Ga6Sb5N (#157) by DFT-HSE06 (remark: doubtful: it includes the strain energy of another functional's geometry) -> energy of mixing from GaN and GaSb in the P63mc structure 139.3 meV/atom